Computed values

[r²SCAN] Zr3Pd3NiAs4 (Pm, monoclinic), neutral Ni antisite on the Zr site (next to 5 As, 1 Ni and 4 Pd), 33-atom cell: density of states within about 0.4 eV of the Fermi energy = 0.410 states/eV per atom
[r²SCAN] RaCd2As2 (P-3m1, trigonal), Si incorporated on the As sublattice, 25% Si: calculated ε(lowest unoccupied) − ε(highest occupied) = 0.000 eV
[r²SCAN] Y4Rh3Pd (P4/mmm, tetragonal): a-axis lattice constant = 4.845 Å, c = 6.913 Å
[r²SCAN] Mn2Ga2Si, slab model of the (0001) surface, about 10 Å thick (on the ordered crystal's own axes), with Pb for the outermost Ga (remark: doubtful): electron work function = 3.70 eV
[GGA-PBEsol] Fe2Pt3 (Fdd2, orthorhombic), (010) face, 9.7 Å film (remark: doubtful: the cells may differ in a second way, such as a distortion that only some of them made, so their differences needn't come from the stated change): E_surf = 2.11 J/m^2
[GGA-PBEsol] TiVN (P3m1, trigonal): lowest q = 0 optical phonon frequency ν_opt (minus sign if imaginary) = 209.5 cm⁻¹
[GGA-PBEsol] La6IrCo (R-3), (10-10) surface, 7.8 Å film: electron work function = 2.75 eV
[r²SCAN] HfWO4 (Cmmm, orthorhombic), (100) face, 6.8 Å film: average nearest-neighbor distance = 1.946 Å, distance between the top and bottom atomic planes of the slab = 6.516 Å, smallest interatomic separation = 1.866 Å
[GGA-PBEsol] Sc3Ag3TeSe5 (P31m, trigonal): compression modulus = 72 GPa
[optB88-vdW] HfTiSe3Te (Pm, monoclinic), neutral vacancy on the Se sublattice (site 1 of 3), 24-atom cell, from the pure elements (remark: doubtful: it includes the strain energy of another functional's geometry): formation energy = 3.05 eV
[HSE] BaSr3O4 (Amm2, orthorhombic) (remark: doubtful: two programs disagree under PBEsol): V/N = 23.8 Å³/atom
[EAM (force field)] CoPtCu3 (Cm, monoclinic): shear modulus (VRH average) = 46.41 GPa, Young's modulus (Voigt–Reuss–Hill average) = 125.8 GPa, ν_H = 0.355, polycrystalline longitudinal elastic wave velocity v_l = 4.117 km s⁻¹, aggregate shear-wave velocity V_S = 1.951 km s⁻¹, elastic-constant Debye temperature T_D = 284.6 K
[r²SCAN] Ba3Ti2O6 (I4/mmm, tetragonal), neutral vacancy on the Ba sublattice (9-fold site), 44-atom cell: mean outward NN displacement Δr around the defect = 0.086 Å, maximum host-atom displacement = 0.136 Å
[HSE] Ca5Mg (P-6m2, hexagonal), (11-20) face, 5.7 Å film: calculated VBM–CBM gap = 0.00 eV
[GGA-PBEsol] CaFeTaO5 (C2/c), neutral Fe-on-Ca antisite, 32-atom cell: net magnetic moment of the simulation cell (spin only) = 4.002 μB, largest atomic spin magnetic moment = 3.812 μB
[r2SCAN+rVV10] FeCu3O6 (Cmmm, orthorhombic), N incorporated on the O sublattice (4-fold site), 1 in 18 (remark: not the ground state): density of states within about 0.4 eV of the Fermi energy = 0.356 states/eV per atom, spin polarization near E_F = -19.55 %, net magnetic moment of the simulation cell (spin only) = 15.97 μB, largest atomic spin magnetic moment = 3.328 μB
[r2SCAN+D3(BJ)] Mg3Y3CuZnGa (P3, trigonal), neutral Ga antisite on the Y site, 27-atom cell, from the pure elements: formation energy = 1.75 eV
[MACE-MPA-0 (machine-learned potential)] VCr7Fe (Fmm2, orthorhombic): V/N = 11.9 Å³/atom
[LDA] SrCaRh2Ge2 (P4mm, tetragonal), Pb incorporated on the Ge sublattice (site 2 of 2), 12.5% Pb: density of states within about 0.4 eV of the Fermi energy = 0.627 states/eV per atom
[r2SCAN+D3(BJ)-ATM] Zr3Ti3Ge2Si (P31m), neutral Ti vacancy, 27-atom cell: density of states within about 0.4 eV of the Fermi energy = 0.772 states/eV per atom
[GGA-PBEsol] NaLi2LaP2 (P-3m1, trigonal), (11-20) face, 4.3 Å film: electron affinity χ = 2.42 eV
[r²SCAN] Tl2HgSiTe4 (I-42m, tetragonal), neutral interstitial H, 32-atom cell: net magnetic moment of the simulation cell (spin only) = 1 μB, largest atomic spin magnetic moment = 0.169 μB
[MACE-MPA-0 (machine-learned potential)] Al3PAs2 (C2): compression modulus = 89 GPa
[HSE] LaRu2NiGa4 (R-3m, rhombohedral), (10-10) face, 4.8 Å film: electron work function = 4.21 eV